First-principles data

VASP (PBEsol) predicts that GaSb with Cd impurities at 10^20 cm⁻³, grown at 400 °C under conditions corresponding to 0.65 on a scale from anion-poor (0) to anion-rich (1) (remark: in holes, at the solubility limit) has a log₁₀ of the upper limit on doping in cm⁻³ of 20.06.

VASP (PBEsol) gives WSe₂ with Nb impurities at 10^19.5 cm⁻³, grown at 1100 °C under conditions corresponding to 0.85 on a scale from anion-poor (0) to anion-rich (1) (remark: in holes, at the solubility limit) a log₁₀ of the upper limit on doping in cm⁻³ of 21.11.

VASP (PBEsol) gives 4H-SiC, doped with 10^18.8 cm⁻³ Al, grown at 1950 °C with anion share 1 and 10^−1 bar of hydrogen (remark: hydrogen from H2 or its compound with the anion, whichever gives it the lower chemical potential; in holes, at the solubility limit) a log₁₀ of the upper limit on doping in cm⁻³ of 20.48.

VASP (PBEsol with hybrid band edges) gives GaSb with 10% AlSb, doped with 10^18.5 cm⁻³ Zn, grown at 525 °C with anion share 0.2 (remark: in holes, at the solubility limit) a log₁₀ of the upper limit on doping in cm⁻³ of 19.91.

HSE06 defect energies in mass action predicts that MoTe₂ with Zr impurities at 10^16.48 cm⁻³, grown at 800 °C under conditions corresponding to 0.35 on a scale from anion-poor (0) to anion-rich (1) (remark: in holes, at the solubility limit) has a log₁₀ of the upper limit on doping in cm⁻³ of 18.49.

VASP (PBEsol with hybrid band edges) gives GaAs, doped with 10^19.25 cm⁻³ Be, grown at 550 °C with anion share 0.75 and 10^−1 bar of hydrogen, annealed at 550 °C (remark: in holes, at the solubility limit) a log₁₀ of the upper limit on doping in cm⁻³ of 19.60.

Our DFT code (r2SCAN) predicts that WS2, doped with 10^20.27 cm⁻³ Nb, grown at 900 °C with anion share 0.4 (remark: in holes, at the solubility limit) has a log₁₀ of the upper limit on doping in cm⁻³ of 20.47.

VASP (PBEsol) gives GaSb, doped with 10^20.3 cm⁻³ Be, grown at 700 °C with anion share 1 (remark: in holes, at the solubility limit) a log₁₀ of the upper limit on doping in cm⁻³ of 20.56.

VASP (PBEsol) predicts that Ge:Ga (N_Ga = 10^20.55 cm⁻³, T_growth = 900 °C) (remark: in holes, at the solubility limit) has a log₁₀ of the upper limit on doping in cm⁻³ of 20.96.

VASP (PBEsol with hybrid band edges) predicts that GaP with Zn impurities at 10^17 cm⁻³, grown at 900 °C under conditions corresponding to 0.6 on a scale from anion-poor (0) to anion-rich (1) (remark: in holes, at the solubility limit) has a log₁₀ of the upper limit on doping in cm⁻³ of 19.29.

HSE06 defect energies with PBEsol corrections in mass action predicts that Al-doped 4H-SiC (N_Al = 10^18 cm⁻³, T_growth = 1600 °C, anion share = 1) (remark: in holes, at the solubility limit) has a log₁₀ of the upper limit on doping in cm⁻³ of 18.28.

Our DFT code (r2SCAN) predicts that SnSe grown in a hydrogen ambient (10^−2.5 bar, 400 °C, anion share 1) with Li at a doping level of 10^19 cm⁻³ and given a post-growth anneal at 275 °C (remark: in holes, at the solubility limit) has a log₁₀ of the upper limit on doping in cm⁻³ of 19.92.

VASP (PBEsol) gives beryllium-doped AlAs (10^19.12 cm⁻³) codoped with tellurium (10^19.1 cm⁻³) and grown at T = 900 °C with anion share 0.34 (remark: in holes, at the solubility limit) a log₁₀ of the upper limit on doping in cm⁻³ of 19.59.

Our DFT code (r2SCAN) predicts that CdTe with P impurities at 10^17.2 cm⁻³, grown at 1000 °C under conditions corresponding to 0.2 on a scale from anion-poor (0) to anion-rich (1) (remark: in holes, at the solubility limit) has a log₁₀ of the upper limit on doping in cm⁻³ of 19.91.

Our DFT code (r2SCAN) predicts that CuGaO₂ doped to 10^18.5 cm⁻³ with zinc and prepared at a growth temperature of 1100 °C, a copper share of 1 and an anion share of 1 (remark: in holes, at the solubility limit) has a log₁₀ of the upper limit on doping in cm⁻³ of 20.39.

HSE (33% exact exchange) defect energies in mass action predicts that SnS with Na impurities at 10^18.6 cm⁻³, grown at 400 °C under conditions corresponding to 1 on a scale from anion-poor (0) to anion-rich (1) (remark: in holes, at the solubility limit) has a log₁₀ of the upper limit on doping in cm⁻³ of 19.45.

VASP (PBEsol) gives Cu2O, doped with 10^18.3 cm⁻³ N, grown at 950 °C with anion share 1 and 10^−2 bar of hydrogen, annealed at 775 °C (remark: hydrogen from H2 or its compound with the anion, whichever gives it the lower chemical potential; in holes, at the solubility limit) a log₁₀ of the upper limit on doping in cm⁻³ of 20.69.

Our DFT code (r2SCAN) predicts that Si:Ga (N_Ga = 10^20 cm⁻³, T_growth = 1200 °C) (remark: in holes, at the solubility limit) has a log₁₀ of the upper limit on doping in cm⁻³ of 20.51.

Our DFT code (r2SCAN) predicts that cubic BN doped with beryllium to a concentration of 10^19.3 cm⁻³ and grown at 1700 °C, anion share 1 and a hydrogen pressure of 10^0 bar (remark: hydrogen from H2 or its compound with the anion, whichever gives it the lower chemical potential; in holes, at the solubility limit) has a log₁₀ of the upper limit on doping in cm⁻³ of 19.56.

Our DFT code (r2SCAN) gives WSe₂ with a WS₂ content of 30% and tantalum doping of 10^19.7 cm⁻³, for a growth temperature of 950 °C and an anion share of 0.7 (remark: in holes, at the solubility limit) a log₁₀ of the upper limit on doping in cm⁻³ of 20.87.

VASP (PBEsol) predicts that MoSe₂ with Nb impurities at 10^19.3 cm⁻³, grown at 800 °C under conditions corresponding to 0.3 on a scale from anion-poor (0) to anion-rich (1) (remark: in holes, at the solubility limit) has a log₁₀ of the upper limit on doping in cm⁻³ of 20.92.

Our DFT code (r2SCAN) predicts that BAs with Ge impurities at 10^18 cm⁻³, grown at 900 °C under conditions corresponding to 0.7 on a scale from anion-poor (0) to anion-rich (1) (remark: in holes, at the solubility limit) has a log₁₀ of the upper limit on doping in cm⁻³ of 18.50.

VASP (PBEsol) predicts that BAs with a BP content of 15% and beryllium doping of 10^19 cm⁻³, for a growth temperature of 800 °C and an anion share of 0.5 (remark: in holes, at the solubility limit) has a log₁₀ of the upper limit on doping in cm⁻³ of 19.55.

Our DFT code (r2SCAN) gives InSe, doped with 10^17.45 cm⁻³ Mg, grown at 650 °C with anion share 1 (remark: in holes, at the solubility limit) a log₁₀ of the upper limit on doping in cm⁻³ of 15.10.